Task: estimate the DD-r2SCAN result for the zinc-copper pair (Zn_{Al}–Cu_{i}) in alpha-Al2O3 [R-3c] (ground-state configuration in each charge state) (remark: not checked against measurements).
Answer: charge-state +1 relaxation volume, Fermi level pinned to the valence band edge 14.6 Å^3 and relaxation volume (charge state +1, electron reservoir at the CBM) 22.7 Å^3